We ran r2SCAN+rVV10 on antifluorite Rb2Se (Fm-3m, #225) and found that its average phonon frequency of the Rb atoms is 71 cm^-1 and its average phonon frequency of the Se atoms is 92 cm^-1. When orthorhombic Fe2CuS3 is calculated with r2SCAN meta-GGA, the average phonon frequency of the Cu atoms is 124 cm^-1, the average phonon frequency of the Fe atoms is 194 cm^-1 and the average phonon frequency of the S atoms is 267 cm^-1. When RhBa2O3F (P4/nmm, #129) is calculated with r2SCAN meta-GGA, the average phonon frequency of the Ba atoms is 108 cm^-1, the average phonon frequency of the Rh atoms is 217 cm^-1, the average phonon frequency of the O atoms is 355 cm^-1 and the average phonon frequency of the F atoms is 170 cm^-1. When HI (C2/c) is calculated with r2SCAN+rVV10, the average phonon frequency of the H atoms is 892 cm^-1 and the average phonon frequency of the I atoms is 50 cm^-1. We ran r2SCAN+U on Bi2ZnMnO6 (R3) and found that its average phonon frequency of the Bi atoms is 98 cm^-1, its average phonon frequency of the Zn atoms is 179 cm^-1, its average phonon frequency of the Mn atoms is 333 cm^-1 and its average phonon frequency of the O atoms is 390 cm^-1. We ran r2SCAN meta-GGA on RbP4N7 (Pnma, #62) and found that its average phonon frequency of the Rb atoms is 96 cm^-1, its average phonon frequency of the P atoms is 582 cm^-1 and its average phonon frequency of the N atoms is 662 cm^-1. When Cu2BaF7 (C2/c, #15) is calculated with r2SCAN meta-GGA, the average phonon frequency of the Ba atoms is 90 cm^-1, the average phonon frequency of the Cu atoms is 246 cm^-1 and the average phonon frequency of the F atoms is 275 cm^-1. We ran r2SCAN+rVV10 on Bi2Sr4O (I4mm, #107) and found that its average phonon frequency of the Sr atoms is 108 cm^-1, its average phonon frequency of the Bi atoms is 70 cm^-1 and its average phonon frequency of the O atoms is 274 cm^-1. When AlSr2O4 (I4/mmm, #139) is calculated with r2SCAN meta-GGA, the average phonon frequency is 302 cm^-1, the Debye temp. (from avg. phonon frequency) is 580 K, the widest gap in the phonon density of states is 0 cm^-1, the ZPE is 56.2 meV/atom and the specific heat at constant volume at 298 K is 0.539 J/(g K). We ran r2SCAN+rVV10 on Ag2BaGeSe4 (I222, #23) and found that its average phonon frequency of the Ag atoms is 73 cm^-1, its average phonon frequency of the Ba atoms is 79 cm^-1, its average phonon frequency of the Ge atoms is 203 cm^-1 and its average phonon frequency of the Se atoms is 137 cm^-1. We ran r2SCAN+U on Sr2Mn3H2P4O16 (P2_1/c, #14) and found that its average phonon frequency of the Sr atoms is 120 cm^-1, its average phonon frequency of the Mn atoms is 185 cm^-1, its average phonon frequency of the H atoms is 1553 cm^-1, its average phonon frequency of the P atoms is 640 cm^-1 and its average phonon frequency of the O atoms is 494 cm^-1. We ran r2SCAN+rVV10 on Bi2OF4 (C2/c, #15) and found that its average phonon frequency of the Bi atoms is 106 cm^-1, its average phonon frequency of the O atoms is 423 cm^-1 and its average phonon frequency of the F atoms is 243 cm^-1. We ran r2SCAN meta-GGA on SrAg2 (Imma) and found that its average phonon frequency of the Sr atoms is 98 cm^-1 and its average phonon frequency of the Ag atoms is 87 cm^-1. When VSnMg2O6 (P1, #1) is calculated with r2SCAN+U, the average phonon frequency of the Mg atoms is 332 cm^-1, the average phonon frequency of the Sn atoms is 208 cm^-1, the average phonon frequency of the V atoms is 318 cm^-1 and the average phonon frequency of the O atoms is 452 cm^-1. When ordered GeTe0.25Se0.75 (R3m, #160) is calculated with r2SCAN+rVV10, the average phonon frequency of the Ge atoms is 119 cm^-1, the average phonon frequency of the Te atoms is 102 cm^-1 and the average phonon frequency of the Se atoms is 117 cm^-1. When ordered Ba0.25Sr2.75AlO4F (P422, #89) is calculated with r2SCAN meta-GGA, the average phonon frequency of the Ba atoms is 107 cm^-1, the average phonon frequency of the Sr atoms is 143 cm^-1, the average phonon frequency of the Al atoms is 486 cm^-1, the average phonon frequency of the O atoms is 380 cm^-1 and the average phonon frequency of the F atoms is 253 cm^-1. We ran r2SCAN+rVV10 on CuC4N2H4Cl2 (C2/m, #12) and found that its average phonon frequency of the Cu atoms is 175 cm^-1, its average phonon frequency of the C atoms is 862 cm^-1, its average phonon frequency of the N atoms is 749 cm^-1, its average phonon frequency of the H atoms is 1680 cm^-1 and its average phonon frequency of the Cl atoms is 162 cm^-1. We ran r2SCAN meta-GGA on Cu6CaO8 (Fm-3m, #225) and found that its average phonon frequency is 348 cm^-1, its Debye temp. (from avg. phonon frequency) is 668 K, its widest gap in the phonon density of states is 0 cm^-1, its ZPE is 64.7 meV/atom and its specific heat at constant volume at 298 K is 0.529 J/(g K). We ran r2SCAN+U on RbVF3 (Pm-3m) and found that its average phonon frequency of the Rb atoms is 94 cm^-1, its average phonon frequency of the V atoms is 265 cm^-1 and its average phonon frequency of the F atoms is 259 cm^-1. We ran r2SCAN meta-GGA on Ba2CuAuO4 (P4/mmm) and found that its average phonon frequency of the Ba atoms is 108 cm^-1, its average phonon frequency of the Cu atoms is 214 cm^-1, its average phonon frequency of the Au atoms is 89 cm^-1 and its average phonon frequency of the O atoms is 325 cm^-1. We ran r2SCAN+rVV10 on C8H10O8P2U (P2_1/c, #14) and found that its average phonon frequency of the U atoms is 148 cm^-1, its average phonon frequency of the H atoms is 1640 cm^-1, its average phonon frequency of the C atoms is 848 cm^-1, its average phonon frequency of the P atoms is 603 cm^-1 and its average phonon frequency of the O atoms is 462 cm^-1. We ran r2SCAN+rVV10 on HgCd3Te4 (P-4m2) and found that its average phonon frequency of the Hg atoms is 58 cm^-1, its average phonon frequency of the Cd atoms is 95 cm^-1 and its average phonon frequency of the Te atoms is 108 cm^-1. We ran r2SCAN meta-GGA on In3SnO6 (R-3) and found that its average phonon frequency of the In atoms is 153 cm^-1, its average phonon frequency of the Sn atoms is 194 cm^-1 and its average phonon frequency of the O atoms is 370 cm^-1. When RbNa5Be8O11 (P-1) is calculated with r2SCAN meta-GGA, the average phonon frequency of the Rb atoms is 103 cm^-1, the average phonon frequency of the Na atoms is 181 cm^-1, the average phonon frequency of the Be atoms is 700 cm^-1 and the average phonon frequency of the O atoms is 467 cm^-1.